Computed values

Nb2Pd [Fmmm] / LDA / density of states within about 0.2 eV of the Fermi level: 0.685 states/eV per atom / mean Fermi velocity: 5.221 10⁵ m/s